DFT results

When the point defect Mn_Cr in Zn2CrAl3O8 (zinc chromium aluminum oxide) [R-3m] (1/4 substitution) is calculated with DFT (PBEsol) (remark: doubtful), the calculated max. energy gap near EF is 0.460 eV.
We ran HSE06 hybrid DFT on InGa6Sb7 (indium gallium antimonide) [P1] and found that its calculated max. energy gap near EF is 0.722 eV and its calculated HOMO-LUMO gap is 0.722 eV.
When Ni5Sb2 (nickel antimonide) [P-1] is calculated with r²SCAN+rVV10+SOC, the N(E) within ~0.4 eV of EF is 0.719 states/eV per atom.
When the point defect Sn_V in CoVO4 (cobalt vanadium oxide) [C2/m] (1/6 substitution) is calculated with HSE06 hybrid DFT, the calculated max. energy gap near EF is 2.158 eV, the calculated HOMO-LUMO gap is 2.158 eV, the total spin magnetic moment of the cell is 1 μB and the maximum spin magnetic moment on a single atom is 0.567 μB.
When MgCoGa2 intermetallic [P2_1/c] is calculated with TM, the calculated energy band gap is 0.00 eV.
We ran DFT (PBEsol) on a (101) slab of Ba4Mg3 intermetallic [I4/mmm] (d_slab = 4.2 Å) and found that its average nearest-neighbour interatomic distance is 3.639 Å, its extent of the slab's atomic coordinates along the surface normal is 4.783 Å and its minimum nearest-neighbour distance is 3.272 Å.
We ran SevenNet-l3i5 (machine-learned potential) on the neutral point defect Li_Cd (site 3 of 3) in RbLiCd3O4 (rubidium lithium cadmium oxide) [Cm] (27-atom supercell, elemental reference states) and found that its E_form is -0.77 eV.
When the point defect Au_Mo in D019 MoCo3 [P6_3/mmc] (1/6 substitution) is calculated with r²SCAN+rVV10 (remark: doubtful: it includes the strain energy of another functional's geometry), the substitutional energy is 1.43 eV.
We ran optB86b-vdW on the point defect Sr_Np in NpAl2 intermetallic [Fd-3m] (doped with 12.5% strontium) and found that its N(E) within ~0.4 eV of EF is 1.754 states/eV per atom, its near-EF spin polarization is 66.96 %, its total spin magnetic moment of the cell is 29.55 μB and its maximum spin magnetic moment on a single atom is 3.883 μB.
We ran HSE03+SOC on the point defect Pt_Zr (3-fold site) in hexagonal zirconium(II) oxide [P-62m] (doped with 16.7% platinum) and found that its N(E) within ~0.4 eV of EF is 0.222 states/eV per atom.
When the (010) surface of Ti2PtAl3 [Cmmm] (12.0 Å film) is calculated with PET-OMAD-S (machine-learned potential), the surface energy γ is 1.91 J m-2.
When a (010) slab of Fr2Na3Br5 (francium sodium bromide) [C2/m] (d_slab = 9.3 Å) is calculated with HSE06 hybrid DFT, the calculated energy band gap is 4.77 eV.
When a (100) slab of YIr4Ge6 (yttrium iridium germanide) [I-42m] (d_slab = 9.9 Å) is calculated with HSE06 hybrid DFT, the N(E) within ~0.2 eV of EF is 0.267 states/eV per atom.
We ran r²SCAN+SOC on Sr2CaPt6PdB2 [P-1] and found that its N(E) within ~0.4 eV of EF is 0.239 states/eV per atom.
We ran PET-OMat-S (machine-learned potential) on Ni6Au2Sn9Pb3 intermetallic [Pm] and found that its atomic volume is 21.2 Å³ per atom.
When a (100) slab of Sc4TiSb5 (scandium titanium antimonide) [I4/mmm] (d_slab = 8.1 Å) is calculated with PET-OMat-S (machine-learned potential), the surface energy γ is 0.94 J m-2.
When the point defect Hf_Ca (3-fold site) in Ca5Au2 intermetallic [P-1] (1/20 substitution) is calculated with r2SCAN meta-GGA, the substitutional energy is 1.65 eV.
When a free-standing 2D crystal of InSb5Te9 [Cm] (2 ML) is calculated with HISS, the calculated smallest direct gap is 0.872 eV.
We ran r²SCAN+rVV10 on SnW3Se8 (tin tungsten selenide) [P-3m1] and found that its atomic volume is 22.6 Å³ per atom.
We ran PET-MAD-S 1.6+D3(BJ) (machine-learned potential) on Ga5N2P2As [Imm2] and found that its Hill shear modulus is 63.87 GPa, its aggregate Young's modulus Y (VRH) is 161.1 GPa, its Hill-averaged Poisson ratio is 0.261, its theoretical Vickers hardness (Hv, empirical model) is 9.645 GPa, its longitudinal wave speed cL in a polycrystal is 6.167 km/s and its shear sound speed (polycrystalline) is 3.506 km/s.
We ran DFT-LDA on the GaAl2PSb2 (010) surface [Cm] (d_slab = 10.5 Å) (remark: doubtful: it includes the strain energy of another functional's geometry) and found that its surface energy γ is 0.77 J m-2.
We ran r2SCAN meta-GGA on a neutral K interstitial in K2PdNiH6 [P-3m1] (30-atom cell, from the pure elements) and found that its E_form is 0.77 eV.
When a (100) slab of Cs2ZnSnTe4 (cesium zinc tin telluride) [I-42m] (d_slab = 18.0 Å) is calculated with r²SCAN+SOC, the ionisation energy is 5.13 eV.
When a (11-20) slab of Y3C2 (yttrium carbide) [R-3m] (d_slab = 5.4 Å) is calculated with DFT (PBEsol), the work function Φ is 2.95 eV.